formula	symmetry	functional	result
CaCr3O13P3	P21/m	r2SCAN+U	n-type DOS effective mass 4.6 m_0; 300 K effective density of conduction-band states NC 2.5e+20 cm^-3; ΔE to next CB (same spin) 0.59 eV; energy distance to the bottom of the conduction band of opposite spin 0.00 eV; hole effective mass 9.6 m_0; hole DOS effective mass 7.5 m_0
Bi2Hf3Pd4Sb2	I-42m	r2SCAN	n-type DOS effective mass 0.30 m_0; 300 K effective density of conduction-band states NC 4.2e+18 cm^-3; ΔE to next CB 0.31 eV; hole effective mass 0.51 m_0; hole DOS effective mass 1.6 m_0; VB effective density of states at 300 K 4.9e+19 cm^-3
O8PuUY2	Pmmm	r2SCAN	n-type DOS effective mass 5.5 m_0; 300 K effective density of conduction-band states NC 3.2e+20 cm^-3; ΔE to next CB (same spin) 0.00 eV; energy distance to the bottom of the conduction band of opposite spin 0.06 eV; hole effective mass 7.4 m_0; hole DOS effective mass 6.0 m_0
ScTi2VO6	P1	r2SCAN+U	n-type DOS effective mass 7.1 m_0; 300 K effective density of conduction-band states NC 4.8e+20 cm^-3; ΔE to next CB (same spin) 0.04 eV; hole effective mass 4.2 m_0; hole DOS effective mass 6.4 m_0; VB effective density of states at 300 K 4.1e+20 cm^-3
Cl6CoLi2Mn	R3	r2SCAN+U	n-type DOS effective mass 14 m_0; 300 K effective density of conduction-band states NC 1.3e+21 cm^-3; ΔE to next CB (same spin) 0.48 eV; energy distance to the bottom of the conduction band of opposite spin 1.58 eV; hole effective mass 9.0 m_0; hole DOS effective mass 12 m_0
H8O8PtSr2	P21/c	r2SCAN	n-type DOS effective mass 6.1 m_0; 300 K effective density of conduction-band states NC 3.7e+20 cm^-3; ΔE to next CB 0.00 eV; hole effective mass 11 m_0; hole DOS effective mass 13 m_0; VB effective density of states at 300 K 1.1e+21 cm^-3
B3F12Fe	P63/m	r2SCAN+U+rVV10	n-type DOS effective mass 38 m_0; 300 K effective density of conduction-band states NC 5.9e+21 cm^-3; ΔE to next CB (same spin) 0.00 eV; hole effective mass 32 m_0; hole DOS effective mass 13 m_0; VB effective density of states at 300 K 1.1e+21 cm^-3
Tl3ZnMn2F9	P-3m1	r2SCAN+U	n-type DOS effective mass 1.1 m_0; 300 K effective density of conduction-band states NC 3e+19 cm^-3; ΔE to next CB (same spin) 0.98 eV; hole effective mass 21 m_0; hole DOS effective mass 31 m_0; VB effective density of states at 300 K 4.4e+21 cm^-3
AgBeAsO4	I-4	r2SCAN	n-type DOS effective mass 0.41 m_0; 300 K effective density of conduction-band states NC 6.5e+18 cm^-3; ΔE to next CB 4.42 eV; hole effective mass 3.3 m_0; hole DOS effective mass 13 m_0; VB effective density of states at 300 K 1.2e+21 cm^-3
Cs3NdTm2Se6	C2/m	r2SCAN+rVV10	n-type DOS effective mass 1.2 m_0; 300 K effective density of conduction-band states NC 3.2e+19 cm^-3; ΔE to next CB 0.50 eV; hole effective mass 0.78 m_0; hole DOS effective mass 1.5 m_0; VB effective density of states at 300 K 4.4e+19 cm^-3
Cs3PaSe4	Cmmm	r2SCAN+rVV10	n-type DOS effective mass 13 m_0; 300 K effective density of conduction-band states NC 1.2e+21 cm^-3; ΔE to next CB 0.00 eV; hole effective mass 1.0 m_0; hole DOS effective mass 1.3 m_0; VB effective density of states at 300 K 3.6e+19 cm^-3
Rb4S12SnU3	Im-3m	r2SCAN+rVV10	n-type DOS effective mass 6.7 m_0; 300 K effective density of conduction-band states NC 4.4e+20 cm^-3; ΔE to next CB 0.00 eV; hole effective mass 47 m_0; hole DOS effective mass 23 m_0; VB effective density of states at 300 K 2.7e+21 cm^-3
rubidium trimolybdate	C2/c	r2SCAN	n-type DOS effective mass 16 m_0; 300 K effective density of conduction-band states NC 1.6e+21 cm^-3; ΔE to next CB 0.00 eV; hole effective mass 9.9 m_0; hole DOS effective mass 8.7 m_0; VB effective density of states at 300 K 6.5e+20 cm^-3
CuF4Sr	I4/mcm	r2SCAN	n-type DOS effective mass 30 m_0; 300 K effective density of conduction-band states NC 4e+21 cm^-3; ΔE to next CB (same spin) 0.00 eV; hole DOS effective mass 21 m_0; VB effective density of states at 300 K 2.3e+21 cm^-3; spacing between the uppermost valence band and the next one of like spin 0.00 eV
Fr2PdCl6	Fm-3m	r2SCAN+rVV10	n-type DOS effective mass 2.1 m_0; 300 K effective density of conduction-band states NC 7.6e+19 cm^-3; ΔE to next CB 0.48 eV; hole effective mass 3.6 m_0; hole DOS effective mass 12 m_0; VB effective density of states at 300 K 1e+21 cm^-3
BaBr6Na4	Cmcm	r2SCAN+rVV10	n-type DOS effective mass 1.9 m_0; 300 K effective density of conduction-band states NC 6.6e+19 cm^-3; ΔE to next CB 0.00 eV; hole effective mass 3.0 m_0; hole DOS effective mass 2.8 m_0; VB effective density of states at 300 K 1.2e+20 cm^-3
paralammerite (copper(II) arsenate)	-	r2SCAN	n-type DOS effective mass 4.3 m_0; 300 K effective density of conduction-band states NC 2.2e+20 cm^-3; ΔE to next CB (same spin) 0.04 eV; hole effective mass 6.2 m_0; hole DOS effective mass 5.2 m_0; VB effective density of states at 300 K 3e+20 cm^-3
FrLaNb2O7	P4/mmm	r2SCAN	n-type DOS effective mass 1.4 m_0; 300 K effective density of conduction-band states NC 4e+19 cm^-3; ΔE to next CB 0.04 eV; hole effective mass 3.1 m_0; hole DOS effective mass 5.9 m_0; VB effective density of states at 300 K 3.6e+20 cm^-3
CsH2NaPd	I4mm	r2SCAN	n-type DOS effective mass 1.9 m_0; 300 K effective density of conduction-band states NC 6.8e+19 cm^-3; ΔE to next CB 1.50 eV; hole effective mass 0.70 m_0; hole DOS effective mass 1.9 m_0; VB effective density of states at 300 K 6.6e+19 cm^-3
C3H3O3N2Br	P21/m	r2SCAN+rVV10	n-type DOS effective mass 5.6 m_0; 300 K effective density of conduction-band states NC 3.3e+20 cm^-3; ΔE to next CB 0.07 eV; hole effective mass 3.0 m_0; hole DOS effective mass 4.3 m_0; VB effective density of states at 300 K 2.2e+20 cm^-3
AcF8Sb	P21/m	r2SCAN	n-type DOS effective mass 0.94 m_0; 300 K effective density of conduction-band states NC 2.3e+19 cm^-3; ΔE to next CB 0.64 eV; hole effective mass 28 m_0; hole DOS effective mass 33 m_0; VB effective density of states at 300 K 4.7e+21 cm^-3
LiPN2	I-42d	r2SCAN	n-type DOS effective mass 0.45 m_0; 300 K effective density of conduction-band states NC 7.6e+18 cm^-3; ΔE to next CB 2.67 eV; hole effective mass 1.3 m_0; hole DOS effective mass 3.4 m_0; VB effective density of states at 300 K 1.6e+20 cm^-3
Ag2HgSe2SiTe2	Fmm2	r2SCAN+rVV10	n-type DOS effective mass 0.092 m_0; 300 K effective density of conduction-band states NC 7e+17 cm^-3; ΔE to next CB 1.47 eV; hole effective mass 0.58 m_0; hole DOS effective mass 0.99 m_0; VB effective density of states at 300 K 2.5e+19 cm^-3
NbO(PO4)	P4/n	r2SCAN	n-type DOS effective mass 5.0 m_0; 300 K effective density of conduction-band states NC 2.8e+20 cm^-3; ΔE to next CB 0.00 eV; hole effective mass 2.5 m_0; hole DOS effective mass 6.8 m_0; VB effective density of states at 300 K 4.5e+20 cm^-3